Calculations on IrPSe (P2₁3, #198) (wavelength: 430, thickness: 400, diameter: 20, bias: 0.8, gap: HSE06, bands: semilocal) with AMSET (on r2SCAN's bands) yield a μe in the photodiode of 306.3 cm²/(V s) and a hole drift mobility in the photodiode of 237.4 cm²/(V s).
With AMSET (on r2SCAN's bands), we obtain for the strontium bismuth oxide SrBiO₃ (P2₁/c, #14) (wavelength: 580, thickness: 600, diameter: 10, bias: 0.5, gap: HSE06, bands: semilocal, shift: -0.07) (remark: with an input set by hand) a μe in the photodiode of 69.2 cm²/(V s) and a hole drift mobility in the photodiode of 18.3 cm²/(V s).
Calculations on Mg2CdTe3 (P3m1) (wavelength: 355, thickness: 2000, diameter: 80, bias: 5, gap: HSE06, bands: semilocal) with AMSET (on r2SCAN's bands) yield a μe in the photodiode of 253.2 cm²/(V s) and a hole drift mobility in the photodiode of 44.3 cm²/(V s).
Calculations on ordered CdGe₀.₇₅Si₀.₂₅As₂ (P4̄, #81) (wavelength: 850, thickness: 800, diameter: 10, bias: 2.8, gap: HSE06, bands: hse06) with AMSET (on HSE06's bands) yield a μe in the photodiode of 5326.8 cm²/(V s) and a hole drift mobility in the photodiode of 594.6 cm²/(V s).
With AMSET (on r2SCAN's bands), we obtain for lanthanum(III) molybdate (La₂Mo₃O₁₂) (C2/c, #15) a μe in the photodiode of 1.4 cm²/(V s) and a hole drift mobility in the photodiode of 0.8 cm²/(V s).
Calculations on KSiB₃ (R3̄m, #166) (wavelength: 355, thickness: 2000, diameter: 50, bias: 3, gap: HSE06, bands: semilocal) with AMSET (on r2SCAN's bands) yield a μe in the photodiode of 245.1 cm²/(V s) and a hole drift mobility in the photodiode of 149.5 cm²/(V s).
Calculations on In₃AsP₂ (Imm2, #44) (wavelength: 670, thickness: 2000, diameter: 20, bias: 3, gap: HSE06, bands: semilocal) with AMSET (on r2SCAN's bands) yield a μe in the photodiode of 4984.4 cm²/(V s) and a hole drift mobility in the photodiode of 168.3 cm²/(V s).
Calculations on monoclinic hafnium oxide (wavelength: 213, thickness: 1200, diameter: 40, bias: 3, gap: HSE06, bands: hse06) with AMSET (on HSE06's bands) yield a μe in the photodiode of 26.4 cm²/(V s) and a hole drift mobility in the photodiode of 11.0 cm²/(V s).
Calculations on Ga₅P₃Se₃ (Pmc2₁, #26) (wavelength: 430, thickness: 400, diameter: 20, bias: 0.8, gap: HSE06, bands: semilocal) with AMSET (on r2SCAN's bands) yield a μe in the photodiode of 207.2 cm²/(V s) and a hole drift mobility in the photodiode of 39.3 cm²/(V s).
With AMSET (on HSE06's bands), we obtain for HgGaAlGeAs₄ (Pc, #7) a μe in the photodiode of 4195.9 cm²/(V s) and a hole drift mobility in the photodiode of 185.3 cm²/(V s).
With AMSET (on r2SCAN's bands), we obtain for the bismuth molybdenum oxide Bi₆MoO₁₂ (R3̄, #148) a μe in the photodiode of 21.4 cm²/(V s) and a hole drift mobility in the photodiode of 16.6 cm²/(V s).
Calculations on HgZn2Te3 (Imm2) (wavelength: 670, thickness: 2500, diameter: 30, bias: 5, gap: HSE06, bands: hse06) with AMSET (on HSE06's bands) yield a μe in the photodiode of 732.6 cm²/(V s) and a hole drift mobility in the photodiode of 58.4 cm²/(V s).
With AMSET (on HSE06's bands), we obtain for CdGa₂GeAs₄ (Pmn2₁, #31) (wavelength: 850, thickness: 800, diameter: 10, bias: 2.8, gap: HSE06, bands: hse06) a μe in the photodiode of 6126.5 cm²/(V s) and a hole drift mobility in the photodiode of 354.5 cm²/(V s).
With AMSET (on r2SCAN's bands), we obtain for bismuth disulfide (BiS₂) (C2/m, #12) (wavelength: 530, thickness: 500, diameter: 5, bias: 0, gap: HSE06, bands: semilocal) a μe in the photodiode of 67.0 cm²/(V s) and a hole drift mobility in the photodiode of 17.0 cm²/(V s).
With AMSET (on HSE06's bands), we obtain for GeAs4Se8 (F-43m) a μe in the photodiode of 214.9 cm²/(V s) and a hole drift mobility in the photodiode of 45.0 cm²/(V s).
With AMSET (on r2SCAN's bands), we obtain for CrVO4-type indium phosphate (wavelength: 150, thickness: 2000, diameter: 80, bias: 5, gap: HSE06, bands: semilocal) a μe in the photodiode of 49.1 cm²/(V s) and a hole drift mobility in the photodiode of 5.8 cm²/(V s).